With DFT (HSE06), we obtain for HgNi₃O₄ (P6₃/mmc) a bandgap of the HSE06 calculation used as input to G0W0 of 1.61 eV.
Calculations on AgCO₂F₂ (P2₁/c) (start: HSE06) with DFT (HSE06) yield a bandgap of the HSE06 calculation used as input to G0W0 of 2.79 eV.
Calculations on Ag₂CrCO₂F₆ (P1̄) (start: HSE06) with DFT (HSE06) yield a bandgap of the HSE06 calculation used as input to G0W0 of 1.84 eV.
Calculations on Mn3MoO6 (R3) (start: HSE06) with DFT (HSE06) yield a bandgap of the HSE06 calculation used as input to G0W0 of 2.03 eV.
With DFT (HSE06), we obtain for LaMnAsTe (Pmmn) (start: HSE06) a bandgap of the HSE06 calculation used as input to G0W0 of 0.74 eV.
With DFT (HSE06), we obtain for Cu2ScO4 (C2/c) a bandgap of the HSE06 calculation used as input to G0W0 of 1.98 eV.
Calculations on InMoO₃ (R3̄) (start: HSE06) with DFT (HSE06) yield a bandgap of the HSE06 calculation used as input to G0W0 of 1.91 eV.
With DFT (HSE06), we obtain for CuCd3O4 (P-4m2) (start: HSE06) a bandgap of the HSE06 calculation used as input to G0W0 of 0.96 eV.
Calculations on CuMgNiO₃ (Cm) (start: HSE06) with DFT (HSE06) yield a bandgap of the HSE06 calculation used as input to G0W0 of 3.03 eV.
With DFT (HSE06), we obtain for Ni2FeAlV2O8 (C2/m) (start: HSE06) a bandgap of the HSE06 calculation used as input to G0W0 of 2.12 eV.
Calculations on Ruddlesden–Popper Sr3V2O7 (I4/mmm) with DFT (HSE06) yield a bandgap of the HSE06 calculation used as input to G0W0 of 1.99 eV.
Calculations on La₂CuFeO₆ (R3̄) (start: HSE06) with DFT (HSE06) yield a bandgap of the HSE06 calculation used as input to G0W0 of 1.39 eV.
With DFT (HSE06), we obtain for Cu₂ZnMnIn₂O₆ (Pm) a bandgap of the HSE06 calculation used as input to G0W0 of 1.70 eV.
With DFT (HSE06), we obtain for In₃MoO₆ (R3) (start: HSE06) a bandgap of the HSE06 calculation used as input to G0W0 of 0.94 eV.
Calculations on CuMg₄Ni₃O₈ (C2/m) (start: HSE06) with DFT (HSE06) yield a bandgap of the HSE06 calculation used as input to G0W0 of 3.13 eV.
With DFT (HSE06), we obtain for Cu₂BeO₄ (Fd3̄m) (start: HSE06) a bandgap of the HSE06 calculation used as input to G0W0 of 1.74 eV.
With DFT (HSE06), we obtain for CuMn(CO3)2 (P21/c) a bandgap of the HSE06 calculation used as input to G0W0 of 2.96 eV.
With DFT (HSE06), we obtain for monoclinic perovskite bismuth manganese trioxide (C2/c) (start: HSE06) a bandgap of the HSE06 calculation used as input to G0W0 of 0.87 eV.
With DFT (HSE06), we obtain for Cu₂In₂O₅ (P2₁2₁2) (start: HSE06) a bandgap of the HSE06 calculation used as input to G0W0 of 2.45 eV.
With DFT (HSE06), we obtain for MgMo₂O₅ (Cmcm) a bandgap of the HSE06 calculation used as input to G0W0 of 1.89 eV.
With DFT (HSE06), we obtain for Ti3VO8 (C222) a bandgap of the HSE06 calculation used as input to G0W0 of 2.59 eV.
With DFT (HSE06), we obtain for ZnVO₃ (C2/c) a bandgap of the HSE06 calculation used as input to G0W0 of 1.88 eV.
Calculations on Ta₂VO₆ (P4₂/mnm) with DFT (HSE06) yield a bandgap of the HSE06 calculation used as input to G0W0 of 1.55 eV.
Calculations on V5S8 (C2/m) with DFT (HSE06) yield a bandgap of the HSE06 calculation used as input to G0W0 of 1.01 eV.